Formula & Space group & Case & Functional & Remark & Result \\
\hline
Ga3AlBSb5 & Imm2 & - & GGA-PBEsol & without LO-TO splitting & top zone-centre optical mode 476 cm⁻¹ \\
CdZn5S4Se2 & P3m1 & +4.5% shear strain between [0001] and [11-20] & GGA-PBEsol & - & static k value 10 \\
YFe2GeSi & I4mm & +1.5% (001) biaxial strain & HISS & doubtful: the cell isn't fully relaxed & total magnetic moment per atom 1.1 μ_B/atom \\
Ga2SbBi & I-42d & - & r²SCAN & without LO-TO splitting & top zone-centre optical mode 213 cm⁻¹ \\
VWAl & Cmcm & - & r²SCAN & - & density of states within about 0.2 eV of the Fermi energy 0.413 states/eV per atom; direction-averaged Drude plasma frequency 4.296 eV; ρ × λ (directional average) 14.91 10⁻¹⁶ Ω m² \\
ZrPtGa2 & Cmcm & - & r²SCAN & - & density of states within about 0.4 eV of the Fermi energy 0.382 states/eV per atom \\
KLi2SbSe4 & I-42m & - & r²SCAN+D3(BJ) & - & computed band gap 1.6 eV \\
Zr2MoRh & Fm-3m & - & r²SCAN & - & volume 18 Å³ per atom \\